DFT results

According to HSE06-D3(BJ)//r2SCAN+rVV10, the etch step (*O)2SiF2 + CF2(g) → (*O)SiF2-CF2-*O (CF2 inserting into the Si-O back bond) on (0001) face of alpha-quartz SiO2 bearing 9.7 fluorine atoms per square nanometer (simulation cell of 1.44 nm²) (remark: r2SCAN+rVV10 missed its lab check on barriers) has an activation energy from the adsorbed state of 0.83 eV, an energy of the transition state with respect to the infinitely separated reactants of 0.64 eV, a reverse barrier of 1.24 eV and an effective barrier (largest energy rise from an earlier to a later state along the pathway) of 0.83 eV. According to harmonic transition-state theory on rev-vdW-DF2, the reaction CH3CH(CH3)NC(CH3)N* → CH3C(CH3)NC(CH3)N* + H* on Co/Si-terminated CoSi(100) (remark: this method missed its lab check on barriers) has a base-10 logarithm of the forward reaction rate constant in s⁻¹ at 200 °C of 6.3, a base-10 logarithm of the forward reaction rate constant in s⁻¹ at 300 °C of 7.6, a base-10 logarithm of the forward reaction rate constant in s⁻¹ at 400 °C of 8.5 and a log10 kb (s⁻¹ per site, unit coverages) at 300 °C of 9.6. According to transition-state theory on rev-vdW-DF2//r2SCAN+rVV10, the reaction [C2H3O2]* + Hf(MeCp)2Me2 → Me* + [C2H3O2]Hf(MeCp)2Me* (Hf(MeCp)2Me2 = dimethylbis(methylcyclopentadienyl)hafnium) at a full inhibitor layer of acetic acid (bound by AcOH + OH* → C2H3O2* + H2O; 6.7 per nm²) on amorphous HfO2 with 6.7 OH per nm² (1.19 nm² cell, gas at 10 Pa) (remark: not checked against measurements; from a constrained structure, not a true saddle; one patch of a glass that a learned potential made; with estimated vibrations) has an activation energy for reaction out of the adsorbed state from the Arrhenius equation at 250 °C of 2.11 eV, a base-10 logarithm of the unimolecular rate constant from the adsorbed state in s⁻¹ at 250 °C of -9.0 and a log10 of the site-normalized forward reaction rate in s⁻¹ at 250 °C, treating the reaction as irreversible of -17.3. At the hybrid DFT (HSE06) level, a stack of SiO2 on diamond(111) (at interface 2) (remark: one small model of the interface; this method missed its lab check) shows a valence band offset (VBM of diamond less that of amorphous SiO2) of 3.44 eV and a conduction band offset (CBM of amorphous SiO2 less that of diamond) of -1.27 eV. According to ωB97M-V//ωB97X-D3(BJ), the gas-phase dissociation GePhCl3⁻ → GePhCl2⁻ + Cl (remark: not checked against measurements) has an energy of dissociation at 0 K of 2.24 eV. At the r2SCAN+rVV10 level, ZrO2:(La,Ta) in the polar Pca2₁ phase, on 6.25% and 6.25% of cation sites respectively (mechanically free, single SQS configuration Zr28La2Ta2O64, uniform polarization flip, spacer layers turn polar and polar layers turn into spacers) (remark: this method missed its lab check; real films switch at far lower fields) shows an Ec,int from the path's maximum slope, forward direction of 7.8 MV/cm and an ideal coercive field from the steepest point of the switching energy profile, backward of 8.9 MV/cm. At the transition-state theory on rev-vdW-DF2//r2SCAN+rVV10 level, tetrakis(dimethylamido)hafnium adsorbed on AlN(0001) slab in which three of every four top aluminum atoms carry NH2 and the fourth carries NH3 (1.00 nm² periodic slab, gas held at 10 Pa) (remark: not checked against measurements; the polar slab has an unscreened field) shows a base-10 logarithm of the equilibrium fractional coverage of the intact adsorbate at 250 °C, without reactions of -10.7. According to DFT (r2SCAN), cleavage through a sheet of Te on Al sites in the (111) plane of Al (Fm-3m) (3.63 Te per nm² or 1 per 4 primitive cells of the plane, neutral cell, cut between atomic planes 2.30 Å apart, with Te on the relaxed surface after cleaving) has a work function (of the face with Te) of 4.49 eV. According to r2SCAN+rVV10, the reaction Si-N + HF → Si-F + H-N of one molecule with one Si-N bond in Hf2Si2O5N2 with an amorphous structure (one bond picked for low TS energy, r = 1.69 Å, attacked Si coordination: 3 O + 1 N, leaving N coordination: 1 Si + 3 Hf (95°, 97°, 138° to the bond)) (remark: a learned potential made the glass; other bonds change too; the molecule falls apart with no barrier; the attacked bond doesn't fully break) has a reaction-energy zero-point correction ΔZPE (free gas and pristine glass as reference) of 0.09 eV. At the DFT (r2SCAN) level, a freestanding (100) thin film (t = 1.84 nm) of ScAl3 (Pm-3m, cubic) (9 atomic planes, both outermost planes Al, [011] transport at 300 K) (remark: not checked against measurements) shows a ballistic electrical conductance per unit transverse length of 11.5 G₀/nm, a Sharvin conductance per unit area of 0.485 ×10¹⁵ S/m², a ballistic conductance per unit area relative to bulk of 0.849 and a ratio of electrical conductivity to that of the bulk for a common constant relaxation time of 0.868. According to r2SCAN-D4//PBE0-D3(BJ), the gas-phase reaction SiF4(NH2Me) → SiF4 + MeNH2 (remark: not checked against measurements) has a bond strength as the dissociation enthalpy at T = 298 K of 53.3 kJ/mol. At the DD-RSH-CAM level, Cl_i in cubic Sc2O3 (Ia-3, cubic) (remark: a lower state may be missing; a further charge may be stable; this method missed its lab check) shows a max. stable charge state q of 3 e and a lowest stable charge state q of -1 e. According to HSE06 on r2SCAN geometries, an O atom (neighbours Ga at 1.86 Å (which has 5 O), Ga at 1.86 Å (3 O), Ga at 2.16 Å (5 O); 3.13 Å from the defect) at an O vacancy (charge 0; the missing O was bonded to 1 In and 2 Ga; nearest metals Ga at 1.4 Å, Ga at 1.5 Å, In at 2.3 Å, In at 3.3 Å and In at 3.7 Å) in a-InGaZnO4 (cooling rate 270 K/ps) (remark: such values missed their lab check; a learned potential made the glass; includes a lasting rearrangement of the glass) has a ¹⁷O quadrupolar coupling constant C_Q of 6.05 MHz and an electric field gradient asymmetry parameter of 0.62. According to PBE0-D3(BJ), gaseous TiCl3(Me-amd) (Me-amd: N,N'-dimethylacetamidinato) has a shortest Ti–Cl bond distance between the central atom and a ligand of 2.191 Å, a longest center-to-ligand Ti-Cl distance of 2.236 Å, a shortest Ti–N bond distance between the central atom and a ligand of 2.014 Å, a longest center-to-ligand Ti-N distance of 2.070 Å, an IAO partial charge of the central Ti atom of 1.27 e and a central-atom Ti charge from Bader charge analysis of 2.14 e. At the HISS level, an O vacancy capturing one H in amorphous In-Zn-O (In:Zn = 1:3) (averaged across sites) (remark: a learned potential made the glass; not checked against measurements; only 10 of 21 sites gave a value; in r2SCAN it would probably ionise first at some sites) shows a minimum single-hop migration barrier of H among metal sites, q = +1 of 1.53 eV. At the transition-state theory on optB88-vdW//r2SCAN+rVV10 level, HfCl4 adsorbed on clean Ta(110) (A = 1.23 nm² per cell) (remark: not checked against measurements) shows an Arrhenius activation energy Ea,des for desorption of the intact molecule, T = 250 °C of 2.64 eV, a log10 of the rate constant for non-dissociative desorption in s⁻¹ at 150 °C of -14.0, a log10 of the rate constant for non-dissociative desorption in s⁻¹ at 250 °C of -8.0, a log10 of the rate constant for non-dissociative desorption in s⁻¹ at 350 °C of -3.9 and a log10 of the rate constant for non-dissociative desorption in s⁻¹ at 450 °C of -1.0. According to scalar-relativistic r2SCAN, an isolated neutral P–Mn atom pair (lowest electronic state found, unrestricted calculation) has a ⟨S²⟩ value at R = 0.2 Å of 2.01, a ⟨S²⟩ value at R = 0.25 Å of 0.00, a ⟨S²⟩ value at R = 0.3 Å of 0.00, a ⟨S²⟩ value at R = 0.35 Å of 0.00, a ⟨S²⟩ value at R = 0.4 Å of 0.00 and a ⟨S²⟩ value at R = 0.45 Å of 2.01. According to DFT (r2SCAN), Sb substituting for Si at the coincidence interface of Si-terminated CoSi2(111) with β-Si3N4(0001) (substituting on the most open Si site, one solute atom per 0.49 nm², matched at 4:1 surface cells, rotated by 0°, Si3N4 strained by -1.2% and -1.2%) (remark: not checked against measurements; an idealized interface, with no sites tried inside the Si3N4) has an E_seg vs. substitutional solute in bulk CoSi2 (E_seg < 0: segregation favored) of -0.22 eV. According to r2SCAN + T-matrix, In_B in zinc-blende BP (neutral charge state) (remark: not checked against measurements) has a frequency of resonant phonon scattering of 3.5 THz. At the B2GP-PLYP-D3(BJ)//ωB97X-D3(BJ) level, dissociative electron attachment to gas-phase SiClBr yielding Cl⁻ and SiBr (remark: not checked against measurements) shows a thermochemical onset at 0 K of 0.82 eV. At the r2SCAN on r2SCAN+rVV10 geometries level, a surface Ta atom (bonded to 5 N, and to O of the adsorbate; 0.6 Å below the adsorbate-free surface's top heavy atom; one of 2 alike) beside reacted EtCOOH (split into C3H5O2 (on Ta) and H (on Ta)) on distorted form of the adsorbate-free c-TaN(100) surface (coverage 0.65 × 10¹⁴ cm⁻²) (remark: the thin slab distorts; the surface is metastable, as it has a lower form; other products may be lower) shows an initial-state Bader charge of Ta (no core hole) of 1.96 e and a Bader charge on Ta in the core-hole state, including the charge of the hole of 1.48 e. At the DFT (r2SCAN) level, P-doped Σ9 (221)[1-10] symmetric tilt grain boundary in bcc Mo (substitutional at the most compressed Mo site, one solute per 0.89 nm²) (remark: this method missed its lab check) shows a solute binding energy relative to a substitutional site in bulk Mo, negative if bound of -2.27 eV. At the RPBE//rev-vdW-DF2 level, Cu(111): cyclo[C(O)CH2CHCHCHCH2CH2CH]* → cyclo[C(O)CH2CHCHCHCHCH2CH]* + H* (remark: not checked against measurements) shows an energy change of the surface reaction, each species adsorbed on its own of 0.35 eV. According to r2SCAN+rVV10, tetrakis(dimethylamido)hafnium adsorbed on a full inhibitor layer of methanesulfonic acid (bound by MeSO3H + NH2* → CH3SO3* + NH3; 3.4 per nm²) on a-Si3N4 with 4.3 NH2/nm² and 4.3 NH/nm² (A = 1.16 nm² per cell) (remark: one patch of a glass that a learned potential made; the slab has a lower form) has a nearest-neighbour distance from the molecule's Hf to inhibitor O of 2.43 Å, a z-position of the precursor Hf relative to the top heavy atom of the undisturbed layer of 2.4 Å and a Bader charge of the adsorbate of 0.03 e.